Computed values

DFT-HSE06 gives TaVW6 (Cmmm) a theoretical band gap of 0.00 eV. DFT-PBEsol predicts that Ba<sub>2</sub>F<sub>2</sub>IrRhTa<sub>2</sub> (#115) has a density of states within about 0.2 eV of the Fermi level of 0.809 states/eV per atom. DFT-PBEsol gives Br<sub>3</sub>Cs<sub>2</sub>Tl (#71) a density of 4.626 g/cm³, a mean distance to the nearest neighbour of 3.415 Å, a lattice constant a of 4.916 Å, a lattice constant b of 6.995 Å, a lattice constant c of 14.82 Å and a mean distance from the Cs site to its 6 nearest neighbours of 3.548 Å. DFT-r2SCAN predicts that CoRh (#62) has a net moment of 1.46 μB per atom. DFT-HSE06 predicts that C<sub>2</sub>Ge<sub>3</sub>Si<sub>3</sub> (#6) (+0.5% (001) biaxial strain) has a density of states within about 0.2 eV of the Fermi level of 0.069 states/eV per atom. PBEsol+DMFT predicts that MnNi<sub>6</sub>Zn (#187) has a largest lasting moment of a d shell in the paramagnet of 3.464 μB and a largest instantaneous moment of a d shell of 3.638 μB. DFT-r2SCAN predicts that In2CuSb (Amm2) (remark: doubtful) has a density of states within about 0.2 eV of the Fermi level of 0.293 states/eV per atom. MACE-MPA-0+D3(BJ) (machine-learned potential) predicts that Al<sub>5</sub>AsP<sub>2</sub>Sb<sub>2</sub> (#44) (external pressure of 6 GPa) has a volume of 22.2 Å³ per atom. DFT-HSE06 gives Cl<sub>3</sub>N<sub>3</sub>W<sub>2</sub> (#6) (remark: doubtful) a hole mass (harmonic mean over directions) of 0.757 m_e. PBEsol+SOC gives CrH<sub>6</sub>La (#166) a net moment of 0.00 μB per atom. DFT (LDA) gives B<sub>2</sub>Ni<sub>3</sub>Y (#191) (lattice parameters set to YRh<sub>3</sub>B<sub>2</sub> values) a net moment of 0.00 μB per atom. DFT-PBEsol predicts that Co5Ni3Pd2 (Amm2) has an energy of formation of 0.06 eV per atom. DFT-r2SCAN gives O<sub>7</sub>Sc<sub>2</sub>Sn<sub>2</sub> (#12) a mean distance from the Sn site to its 4 nearest neighbours of 1.965 Å. DFT (LDA) predicts that Ca8Mg5Zn (Cmmm) (at 2 GPa) has a density of states within about 0.4 eV of the Fermi level of 0.788 states/eV per atom. rVV10 predicts that Si2H7NS (Cc) (+1.5% biaxial strain in the (001) plane) has an energy relative to the unstrained cell of 0.573 meV/atom and a mean in-plane stress, positive in tension of 0.465 GPa. DFT-HSE06 gives LiScTe2 (P-3m1) a theoretical band gap of 1.24 eV. LAK gives LaSi<sub>2</sub>SrZn<sub>2</sub> (#164) (+1.5% (0001) biaxial strain) a theoretical band gap of 0.00 eV. MACE-MPA-0 (machine-learned potential) gives BiSbSe3 (P21/m) a volume of 31.6 Å³ per atom. GLLB-SC predicts that Sc3BiSeS5 (P21/m) has a mean electron mass of 1.09 electron masses. DFT-r2SCAN predicts that AlPt<sub>2</sub>Ti (#123) (-2% (001) biaxial strain) (remark: without LO-TO splitting) has a top optical phonon of 360 cm⁻¹. GW (G0W0@r2SCAN) predicts that F<sub>6</sub>TiZn (#225) (remark: doubtful: the step to a band edge, which was taken from another method's bands, may not hold here) has a theoretical smallest direct gap of 8.653 eV. DD-RSH-CAM gives O<sub>6</sub>SnY<sub>2</sub>Zn (#12) (external pressure of 2.5 GPa) a theoretical smallest direct gap of 5.793 eV and a median energy of the optical transitions of 11.76 eV. Stillinger-Weber (force field) gives Cd<sub>3</sub>Te<sub>4</sub>Zn (#160) a shear modulus (Hill average) of 20.01 GPa, a Young's modulus (Hill average) of 52.38 GPa, an elastic constant C11 of 77.78 GPa, an elastic constant C12 of 33.37 GPa, an elastic constant C13 of 29.00 GPa and an elastic constant C33 of 73.59 GPa. r2SCAN+rVV10 gives HfNbS<sub>6</sub>Sn (#146) (remark: without LO-TO splitting) a top optical phonon of 345 cm⁻¹.